Formula	Space group	System	Theory	Remark	Substitution energy E_sub [eV]
BaI2O6	C2/c	K substituting for Ba, 1 in 4	HSE06 hybrid DFT	doubtful: it includes the strain energy of another functional's geometry	6.21
YCuPbS3	Pnma	Sb substituting for Pb, 1 in 8	PET-OMat-S (machine-learned potential)	doubtful: the cells may differ in a second way, such as a distortion that only some of them made, so their differences needn't come from the stated change	1.66